First-principles data

trigonal ScCuS₂ [P3m1, #156]; r²SCAN+rVV10; density: 4.00 g/cm³; energy above competing phases: -30 meV/atom; cohesive energy: 5.12 eV/atom